Computed values

unsupported 6-cation-layer HfO₂ (010) slab cleaved from the monoclinic P21/c phase, with 4 H2O taken up on each face per 26 Å² cell by r²SCAN+rVV10 (remark: not checked against measurements; some molecules are loosely bound and turn easily; sensitive to the arrangement of H) -> magnitude of the difference between its faces' vacuum levels 0.00 eV, change in ionisation energy from the bare film (from the bulk band edge, mean of both faces) -2.65 eV